DFT results

formula  symmetry  case  theory  QTAIM charge of the Au atom with the defect in the +1 charge state [e]  QTAIM charge of the Au atom with the defect in the -1 charge state [e]
rhombohedral Bi2Te3  No. 166  Au_i center  r2SCAN+rVV10  -0.30  -0.43